Computed values

VP4, (001) film, about 8 Å thick, with Sb for the outermost P by MGGAC -> electronic density of states near the Fermi level (within about 0.2 eV) 0.366 states/eV per atom
Ca$_2$Pt$_4$AgGa$_3$ (P-4m2, no. 115), neutral missing gallium atom (8-fold site), 30-atom cell, from the pure elements by BLYP (remark: doubtful: it includes the strain energy of another functional's geometry) -> E$_{form}$ 0.61 eV
Ti2Nb3Ru5, (100) film, about 13 Å thick ({211} on the underlying cubic axes), with Al for the outermost Ru by DFT-PBEsol -> average nearest-neighbor distance ⟨d$_{NN}$⟩ 2.569 Å, thickness d from the bottommost to the topmost atom 11.92 Å, first-neighbor distance from a substitutional site to the film's host atoms 2.667 Å
Al$_8$PAs$_3$Sb$_4$ (Pm, no. 6), neutral missing aluminum atom (site 5 of 8), 32-atom cell, from the pure elements by vdW-DF-cx (remark: doubtful: it includes the strain energy of another functional's geometry) -> E$_{form}$ 2.27 eV
BaIrIn$_2$(001) surface (Cmcm, no. 63), 8.1 Å film by DFT-r2SCAN -> WF 3.52 eV
YSc$_4$In$_3$N$_8$ (C2/m, no. 12), carbon-on-nitrogen substitution (next to 2 In, 2 Sc and 2 Y), 1 in 16 by HISS -> computed gap between the highest occupied and lowest unoccupied levels 1.334 eV, total spin magnetic moment of the cell 1 μ_B, maximum site-projected spin moment 0.605 μ_B
In$_4$PAsSb$_2$ (Amm2, no. 38) by optPBE-vdW -> bulk modulus B 42 GPa
BaSr2Ti3O9 (P-3m1), neutral Ti vacancy (site 1 of 2), 30-atom cell by HSE03 -> computed widest gap in the density of states around E$_F$ 1.006 eV, computed gap between the highest occupied and lowest unoccupied levels 0.927 eV, total spin magnetic moment of the cell 4 μ_B, maximum site-projected spin moment 0.579 μ_B
HfTi$_2$Sb (P2$_1$/m, no. 11) by DFT-PBEsol -> electronic density of states near the Fermi level (within about 0.4 eV) 0.783 states/eV per atom
LaPt2Zn4 (P42/mnm), (001) surface, 10.5 Å film by WC (remark: doubtful: it includes the strain energy of another functional's geometry) -> specific surface energy 1.65 J m-2
Zr$_2$Ti$_2$NbN$_5$ (R-3m, no. 166), tin-on-niobium substitution, 1 in 4 by DFT-r2SCAN -> electronic density of states near the Fermi level (within about 0.4 eV) 0.396 states/eV per atom
Ca2Zn3GaGe4 (C222), Bi substituting for Ge (site 1 of 3), 1 in 12 by DFT-PBEsol -> electronic density of states near the Fermi level (within about 0.4 eV) 0.238 states/eV per atom
BaLaZn2Si2 (P-3m1), (11-20) surface, 6.4 Å film by DFT-r2SCAN -> specific surface energy 1.09 J m-2
stannite-type copper zinc tin selenide, palladium-on-copper substitution, 1 in 8 by DFT-r2SCAN -> ΔE$_{sub}$ 0.77 eV
Ca2GaAl2 (C2/m), Li substituting for Ga, 1 in 6 by DFT-r2SCAN -> length of lattice vector a 11.01 Å, b 4.519 Å, c-axis lattice parameter 11.09 Å, average bond length at the dopant site (4 nearest neighbors) 2.760 Å, change in cell volume per atom 1.137 %
IrO2 (Pa-3), Br substituting for O, 12.5% Br by r2SCAN+SOC -> electronic density of states near the Fermi level (within about 0.4 eV) 0.594 states/eV per atom